{"formula": "Rb2WBr6", "sg": "Fm-3m", "xc": "MS-PBEl", "density of states within about 0.2 eV of the Fermi energy [states/eV per atom]": 1.255}
{"formula": "CaZn3Ge2", "sg": "C2/m, #12", "case": "(100) surface, t_film = 21.5 Å", "xc": "HSE12s", "density of states within about 0.2 eV of the Fermi energy [states/eV per atom]": 0.217}
{"formula": "GaAl6NP6", "sg": "Cm, #8", "case": "C substitutional on P (site 5 of 6), 1 of 18 replaced", "xc": "r²SCAN", "cell length a [angstrom]": 16.24, "b lattice parameter [angstrom]": 3.705, "cell length c [angstrom]": 9.146, "mean dopant–neighbour distance over the 4 closest atoms [angstrom]": 2.006, "relative change in mean atomic volume [%]": -2.490}
{"formula": "BaAuSbTe3", "sg": "P2_1/m, #11", "case": "(010) surface, t_film = 4.4 Å", "xc": "PET-MAD-S 1.6+D3(BJ) (machine-learned potential)", "E_surf [J/m2]": 0.40}
{"formula": "Pd5Au2Ag", "sg": "Pbam, #55", "case": "neutral vacancy on the Pd sublattice (site 2 of 3), supercell size: 32 atoms", "xc": "r²SCAN", "density of states within about 0.4 eV of the Fermi energy [states/eV per atom]": 1.003}
{"formula": "BaCaAs2", "sg": "P-6m2, #187", "case": "Si substitutional on As, 1 of 16 replaced", "xc": "MACE-MPA-0 (machine-learned potential)", "substitutional energy [eV]": 1.66}
{"formula": "Rb2RhCo2S4", "sg": "Fmmm, #69", "xc": "PET-OMat-S (machine-learned potential)", "mean atomic volume [Å³/atom]": 23.6}
{"formula": "Al3B5P5As3", "sg": "P3m1", "xc": "r²SCAN", "cell length a [angstrom]": 3.483, "cell length c [angstrom]": 23.74}